DFT results

FeNi₂AsO₆ (space group R3), temp. 300 K by r2SCAN+U → median free path (heat carriers) 63 nm, median speed (heat carriers) 3.9 km/s, median lifetime (heat carriers) 14 ps
Ba₂CuP₂O₈ (space group C2/m), temp. 600 K by r2SCAN → median free path (heat carriers) 8.4 nm, median speed (heat carriers) 2.4 km/s, median lifetime (heat carriers) 3.3 ps
AuAgSe₄ (space group P2/c), temp. 600 K by r2SCAN → median free path (heat carriers) 18 nm, median speed (heat carriers) 1.5 km/s, median lifetime (heat carriers) 10 ps
KGeON (space group Pca2₁), temp. 600 K by r2SCAN → median free path (heat carriers) 14 nm, median speed (heat carriers) 3.0 km/s, median lifetime (heat carriers) 3.7 ps
Cu₂MgP₂O₈ (space group P1), temp. 300 K by r2SCAN → median free path (heat carriers) 47 nm, median speed (heat carriers) 3.1 km/s, median lifetime (heat carriers) 12 ps
morinite (NaCa₂Al₂(PO₄)₂(OH)F₄·2H₂O), temp. 600 K by r2SCAN → median free path (heat carriers) 6.6 nm, median speed (heat carriers) 3.3 km/s, median lifetime (heat carriers) 2.1 ps
L12 Ni₃Ge, temp. 300 K by r2SCAN → median free path (heat carriers) 10 nm, median speed (heat carriers) 2.5 km/s, median lifetime (heat carriers) 3.7 ps
Ga4CO4 (space group Cmc21), at 600 K by r2SCAN → median free path (heat carriers) 81 nm, median speed (heat carriers) 3.1 km/s, median lifetime (heat carriers) 20 ps
Mg₂Sr₂P₃ (space group C2/m), temp. 300 K by r2SCAN → median free path (heat carriers) 42 nm, median speed (heat carriers) 3.1 km/s, median lifetime (heat carriers) 11 ps
Be₂BO₃F (space group R3̄c), temp. 600 K by r2SCAN → median free path (heat carriers) 3.0 nm, median speed (heat carriers) 4.8 km/s, median lifetime (heat carriers) 0.66 ps
orthorhombic silicon diarsenide (space group Pbam), temp. 300 K by r2SCAN+rVV10 → median free path (heat carriers) 87 nm, median speed (heat carriers) 2.1 km/s, median lifetime (heat carriers) 35 ps
AuRbO₂ (space group Cmcm), temp. 300 K by r2SCAN → median free path (heat carriers) 11 nm, median speed (heat carriers) 3.2 km/s, median lifetime (heat carriers) 2.7 ps
Ba2AlTaO6 (space group R-3m), at 300 K by r2SCAN → median free path (heat carriers) 41 nm, median speed (heat carriers) 2.7 km/s, median lifetime (heat carriers) 14 ps
AuCuSe₂S₂ (space group P2₁/m), temp. 300 K by r2SCAN → median free path (heat carriers) 69 nm, median speed (heat carriers) 1.9 km/s, median lifetime (heat carriers) 34 ps
Ga₄MgO₇ (space group C2/c), temp. 600 K by r2SCAN → median free path (heat carriers) 12 nm, median speed (heat carriers) 2.7 km/s, median lifetime (heat carriers) 3.8 ps
VBeLa₃S₇ (space group P6₃), temp. 600 K by r2SCAN → median free path (heat carriers) 15 nm, median speed (heat carriers) 2.3 km/s, median lifetime (heat carriers) 6.7 ps
HfTe₃ (hafnium tritelluride) (space group P2₁/m), temp. 300 K by r2SCAN+rVV10 → median free path (heat carriers) 30 nm, median speed (heat carriers) 1.7 km/s, median lifetime (heat carriers) 17 ps
PrRbS₂ (space group R3̄m), temp. 600 K by r2SCAN+rVV10 → median free path (heat carriers) 11 nm, median speed (heat carriers) 2.1 km/s, median lifetime (heat carriers) 5.3 ps
SnS₂ (tin(IV) sulfide) (space group Fd3̄m), temp. 600 K by r2SCAN → median free path (heat carriers) 49 nm, median speed (heat carriers) 2.2 km/s, median lifetime (heat carriers) 15 ps
BeZn₃Te₄ (space group I4̄2m), temp. 600 K by r2SCAN+rVV10 → median free path (heat carriers) 180 nm, median speed (heat carriers) 2.1 km/s, median lifetime (heat carriers) 77 ps
Sr₂BaS₃ (space group Immm), temp. 600 K by r2SCAN+rVV10 → median free path (heat carriers) 22 nm, median speed (heat carriers) 2.4 km/s, median lifetime (heat carriers) 7.9 ps
tetragonal AuCsCl₃ perovskite (space group I4/mmm), temp. 300 K by r2SCAN+rVV10 → median free path (heat carriers) 4.7 nm, median speed (heat carriers) 1.3 km/s, median lifetime (heat carriers) 3.4 ps
α-tin (space group Fd3̄m), temp. 600 K by r2SCAN → median free path (heat carriers) 210 nm, median speed (heat carriers) 1.9 km/s, median lifetime (heat carriers) 110 ps
Ga₂Sr₃Sb₄ (space group C2/c), temp. 300 K by r2SCAN+rVV10 → median free path (heat carriers) 23 nm, median speed (heat carriers) 1.8 km/s, median lifetime (heat carriers) 12 ps
OsSm₂LiO₆ (space group P2₁/c), temp. 600 K by r2SCAN → median free path (heat carriers) 16 nm, median speed (heat carriers) 2.5 km/s, median lifetime (heat carriers) 4.8 ps
CrPS₄ (chromium thiophosphate) (space group P1̄), temp. 300 K by r2SCAN+rVV10 → median free path (heat carriers) 37 nm, median speed (heat carriers) 2.9 km/s, median lifetime (heat carriers) 12 ps
orthorhombic nickel monosilicide (space group Pnma), temp. 300 K by r2SCAN → median free path (heat carriers) 33 nm, median speed (heat carriers) 3.9 km/s, median lifetime (heat carriers) 7.5 ps
SnCr₂MnO₆ (space group R3), temp. 300 K by r2SCAN+U → median free path (heat carriers) 120 nm, median speed (heat carriers) 3.7 km/s, median lifetime (heat carriers) 26 ps
KAuI₄O₁₂ (space group P1), temp. 300 K by r2SCAN → median free path (heat carriers) 11 nm, median speed (heat carriers) 1.6 km/s, median lifetime (heat carriers) 6.2 ps
Bi₂AsS₂ (space group C2/m), temp. 300 K by r2SCAN+rVV10 → median free path (heat carriers) 24 nm, median speed (heat carriers) 1.5 km/s, median lifetime (heat carriers) 16 ps
Al₃Cu₂ (space group P3̄m1), temp. 300 K by r2SCAN → median free path (heat carriers) 26 nm, median speed (heat carriers) 3.5 km/s, median lifetime (heat carriers) 6.7 ps
black zinc diphosphide, temp. 600 K by r2SCAN → median free path (heat carriers) 150 nm, median speed (heat carriers) 3.1 km/s, median lifetime (heat carriers) 43 ps